Computed values

crystal  case  functional  remark  energy change on moving the solute from a substitutional site in bulk Ru to the segregation site [eV]
F at the (10-11)[1-210] symmetric tilt grain boundary in hcp Ru  substituting on the most compressed Ru site, one solute atom per 0.66 nm²  r²SCAN  this method missed its lab check  -0.66